First-principles data

* CdI2-type VCl2 [P-3m1]: r²SCAN+U+rVV10 highest phonon frequency ω_max 332 cm^-1, DOS-weighted average phonon frequency ωav 205 cm^-1, first-moment Debye temperature 392 K, largest frequency gap in the phonon band structure 12 cm^-1, E_ZPE 38.0 meV atom⁻¹, specific heat at constant volume at 298 K 0.561 J/(g K)